Computed values

Compound; Symmetry; Method; Mean interatomic distance between scandium and its 7 nearest neighbouring atoms [Å]; Mean interatomic distance between lutetium and its 7 nearest neighbouring atoms [Å]
LuSc3Ge4; Cm; r²SCAN; 2.881; 2.892